zinc-blende gallium(III) antimonide (space group F-43m, no. 216), Y_Ga, charge state 0, off-center Y resembling a vacancy-interstitial pair, defect density 1e20 cm⁻³ | r2SCAN + T-matrix and Boltzmann transport (remark: this method missed its lab check) | mode-averaged phonon scattering rate at 0.5 THz due solely to defect-induced mass disorder: 0.0015 ns⁻¹ | mode-averaged phonon scattering rate at 1 THz due solely to defect-induced mass disorder: 0.038 ns⁻¹ | mode-averaged phonon scattering rate at 1.5 THz due solely to defect-induced mass disorder: 0.75 ns⁻¹ | mode-averaged phonon scattering rate at 2 THz due solely to defect-induced mass disorder: 1.5 ns⁻¹ | mode-averaged phonon scattering rate at 3 THz due solely to defect-induced mass disorder: 0.17 ns⁻¹